Calculated properties

Calculations on Ni_{i} in wurtzite aluminum nitride (P63mc, no. 186) (defect charge +2, spin moment 2 μ_B, concentration 1·10²⁰ cm⁻³, RTA solution at T = 300 K, neglecting scattering by free electrons and holes) with r2SCAN + T-matrix and Boltzmann transport (remark: this method missed its lab check on dopants that give free carriers; the defect's scattering is probably a little low; leaves out scattering by the defect's spin or reorientation) yield a 50% accumulation frequency of the lattice thermal conductivity of 3.3 THz and a phonon MFP Λ at κ_cum/κ_L = 50% of 560 nm.